Calculated properties

[DD-PBE0 on HSE06 geometries] diamond cubic Si (Fd-3m), Fe_i–Au_Si, charge +1, spin 1, about Cs symmetry, nucleus: Fe with 9 Si at 2.42 to 2.86 Å and 1 Au at 2.59 Å, part of the defect and with the most spin (remark: transition-metal guests' couplings missed their lab check; may be spin-contaminated; the orbital term is left out, and may be large): isotropic ⁵⁷Fe hyperfine coupling a = -7.26 MHz, axial ⁵⁷Fe hyperfine coupling b (A∥ = a + 2b) = 1.83 MHz
[HSE06 hybrid DFT] β-Ga2O3, In_Ga–Fe_Ga, charge 0, spin 5/2, on the Ga site with 6 O at a mean 2.00 Å and the Ga site with 6 O at a mean 2.00 Å, about C1 symmetry, nucleus: Fe with 6 O at 1.94 to 2.12 Å, part of the defect and with the most spin (remark: transition-metal guests' couplings missed their lab check; the orbital term is left out, and may be large): isotropic ⁵⁷Fe hyperfine coupling a = -21.0 MHz, axial ⁵⁷Fe hyperfine coupling b (A∥ = a + 2b) = 0.08 MHz
[HSE06 hybrid DFT] zinc-blende BN, Fe_B, charge 0, spin 5/2, about Td symmetry, nucleus: Fe with 4 N at 1.81 Å, part of the defect and with the most spin (remark: transition-metal guests' couplings missed their lab check; the orbital term is left out, and may be large): isotropic ⁵⁷Fe hyperfine coupling a = -12.7 MHz, axial ⁵⁷Fe hyperfine coupling b (A∥ = a + 2b) = 0.00 MHz